{"compound": "dissociation of adsorbed BH3 into adsorbed BH2 and H on B-precovered Ir(211) (3.7 B atoms per nm²)", "system": "simulation cell of 1.09 nm² in the surface plane", "method": "rev-vdW-DF2", "remark": "not checked against measurements; a bond is so stretched that an adsorbate may be little more than its pieces; an adsorbed state may be short-lived", "reaction energy at infinite separation of the adsorbed species [eV]": 0.19}
{"compound": "elementary step CH2OH* + * → CH2* + OH* on Rh(100)", "method": "optB88-vdW//rev-vdW-DF2", "remark": "not checked against measurements", "reaction energy at infinite separation of the adsorbed species [eV]": -0.44}